DFT results

intermetallic TaPd2Zn, (110) slab, ~8 Å thick by r²SCAN => D(E) averaged from about 0.2 eV below to about 0.2 eV above EF 0.634 states/eV per atom
intermetallic Ti5Zn4Al (No. 123) by GGA-PBEsol (remark: doubtful) => largest local magnetic moment (spin contribution) 0.179 Bohr magnetons
intermetallic Sr9LaPd4In2 (No. 12), distant dopant pair by r2SCAN+SOC => D(E) averaged from about 0.4 eV below to about 0.4 eV above EF 0.585 states/eV per atom
Ag2HgGeTe4 (No. 121), (100) surface, d_slab = 15.8 Å by r2SCAN+D3(BJ) (remark: doubtful: it includes the strain energy of another functional's geometry) => surface energy γ 0.48 J/m²
InSb5Se4Te5 (Cm) by r2SCAN+rVV10 (remark: doubtful: it includes the strain energy of another functional's geometry) => formation energy per atom -0.23 eV atom⁻¹
LiSrBi (P4/nmm) by GGA-PBEsol => compression modulus 32 GPa
intermetallic Mg4Sc3Ag (No. 123), (110) surface, d_slab = 9.8 Å by DFT-LDA => work function Φ 3.26 eV
IrCo6Pt (P-6m2), neutral Co vacancy (site 1 of 2), 24-atom cell by GGA-PBEsol => D(E) averaged from about 0.4 eV below to about 0.4 eV above EF 1.181 states/eV per atom, spin polarization P close to the Fermi level -21.19 %, total magnetization of the cell 30.82 Bohr magnetons, largest local magnetic moment (spin contribution) 1.771 Bohr magnetons
InSb-IV (Cmcm) by GGA-PBEsol => D(E) averaged from about 0.4 eV below to about 0.4 eV above EF 0.380 states/eV per atom
Ti5GeSb2 (No. 140), (101) surface, d_slab = 4.6 Å by GGA-PBEsol => D(E) averaged from about 0.2 eV below to about 0.2 eV above EF 1.322 states/eV per atom
GeBi2Te4 (No. 166), calcium incorporated on the bismuth sublattice (Ca_Bi), on 1 of 8 sublattice sites by GGA-PBEsol (remark: doubtful: it includes the strain energy of another functional's geometry) => energy of substitution -1.96 eV
intermetallic NiAuIn2 (No. 164) by GGA-PBEsol (remark: without LO-TO splitting) => top zone-centre optical mode 226 1/cm
MgLaCuZn (F-43m), (110) surface, 9.7 Å film by r2SCAN+D4+SOC => surface energy γ 1.05 J/m²
intermetallic YTaAl (No. 129) by r²SCAN => a-axis lattice constant 4.098 Å, lattice parameter c 8.092 Å
intermetallic Pd2AuCuSn4, (10-10) slab, about 11 Å thick, with lead in place of the outermost tin by optPBE-vdW => work function Φ 4.05 eV
intermetallic Ti5Ga3 (No. 140) by HSE => D(E) averaged from about 0.4 eV below to about 0.4 eV above EF 0.419 states/eV per atom, spin polarization P close to the Fermi level 12.33 %, largest local magnetic moment (spin contribution) 0.752 Bohr magnetons
calcium magnesium copper phosphide Ca3Mg2Cu2P4 (No. 164), neutral calcium vacancy (V_Ca) (12-fold site), supercell size: 33 atoms by r²SCAN => average outward displacement of the defect's nearest neighbors -0.010 Å, maximum change in position of a host atom 0.062 Å
indium zirconium iodide In2ZrI6 (No. 148), free-standing 2D crystal, number of layers: 4 by HSE => calculated minimum direct band gap 1.988 eV
intermetallic CaAuGa, (100) slab, film thickness ~8 Å, plane indexed on the ordered lattice, Y replacing the outermost Ca atoms by GGA-PBEsol => D(E) averaged from about 0.2 eV below to about 0.2 eV above EF 0.626 states/eV per atom
Sc4Ga2AlBN8 (No. 1) by DFT-LDA (remark: doubtful) => mh* (harmonic average over directions) 1.208 m0
Ti2VCN2 (No. 139) by GGA-PBEsol => elastic tensor component C33 591.0 GPa, elastic tensor component C44 176.0 GPa, Poisson's ratio (Voigt–Reuss–Hill average) 0.222, polycrystalline P-wave velocity 10.12 km s⁻¹, polycrystalline transverse sound velocity 6.048 km s⁻¹, θD^el 953.3 K
TiCoGe (P63mc), (10-10) surface, 10.3 Å film by PET-OMat-S (machine-learned potential) => surface energy γ 2.14 J/m²
ordered Sb2Se1.5Te1.5, free-standing 2D crystal by HSE => calculated max. energy gap near EF 0.955 eV, calculated energy of the lowest unoccupied state relative to the highest occupied state 0.955 eV
Cu3AgCd2Sn2Se8 (No. 5) by HSE (remark: doubtful: it includes the strain energy of another functional's geometry) => E_mix (ref. Cu2CdSnSe4 and Ag2CdSnSe4, both I-42m) 3.628 meV per atom